DFT results

Calculations on O7Sc2SiSn in Cm, #8 with HSE06+BSE yield an E_B of the lowest-lying direct exciton of 0.794 eV, a lowest bright exciton energy of 5.182 eV and a n(589 nm) with excitonic effects of 1.987. Calculations on Ag3FO4S in P-43m, #215 (under an applied pressure of 4 GPa) with HSE06+BSE yield an E_B of the lowest-lying direct exciton of 0.788 eV and a n(589 nm) with excitonic effects of 1.873. Calculations on AlGaO6W in P-31c, #163 (cell parameters taken from InAlWO6) with HSE06+BSE yield an E_B of the lowest-lying direct exciton of 0.694 eV and a n(589 nm) with excitonic effects of 2.355. Calculations on F6HgRbSc in P312, #149 with HSE06+BSE yield an E_B of the lowest-lying direct exciton of 2.224 eV, a lowest bright exciton energy of 3.190 eV and a n(589 nm) with excitonic effects of 1.580.